First-principles data

r2SCAN predicts that the (001) surface of diamond cubic Si (Fd-3m) (9.6 Å film, hydrogen-capped) has an ionization potential of 5.27 eV.
r2SCAN gives a F-on-B substitution (site 2 of 2) in Cr$_2$ThB$_6$ (Immm) (x_F = 8.33%) a density of states within about 0.4 eV of the Fermi level of 0.425 states/eV per atom.
PBEsol predicts that a (100)-oriented surface of ScBSe$_3$ (I-4m2) (thickness t = 3.6 Å) has an ionization potential of 5.13 eV.
r2SCAN predicts that a (001)-oriented surface of MnFe$_2$ (I4/mmm) (thickness t = 10.6 Å) (remark: doubtful) has a work function of 4.89 eV.
PBE+D3(BJ) predicts that a sheet of HfSn2S6 (R-3) (1 layer) has an ionization potential of 6.80 eV.
revPBE predicts that Ni$_8$As$_6$BiSb (Fmm2) has a density of states within about 0.4 eV of the Fermi level of 0.607 states/eV per atom.
r2SCAN predicts that triarsenic acid (P-1) (remark: doubtful: it includes the strain energy of another functional's geometry) has an energy of formation of -1.18 eV per atom. In the lab, (As2O5)3(H2O)5 (phase not stated) shows a formation enthalpy of -1007.5 kcal/mol (298 K).
PET-MAD-S 1.6+D3(BJ) (machine-learned potential) gives an I-on-Te substitution in MoWS$_3$Te (P3m1) (1-in-4 replacement) a substitution energy of 0.86 eV.
LDA gives Al$_2$In$_4$B$_2$Sb$_7$As (Amm2) an energy of mixing from In2AlBSb4 and In2AlBAs4 in the Pmm2 structure of -6.403 meV/atom.
LDA predicts that InCr$_2$ (I4/mmm) (remark: doubtful: it includes the strain energy of another functional's geometry) has an energy of formation of 0.26 eV per atom.
revPBE gives a (11-20)-oriented surface of PdRuSi$_4$ (R-3m) (thickness t = 8.1 Å) (remark: doubtful: it includes the strain energy of another functional's geometry) a surface energy of 1.02 J/m².
SCAN predicts that AlLu$_2$Y$_3$O$_9$ (P31m) has a calculated band gap of 4.94 eV.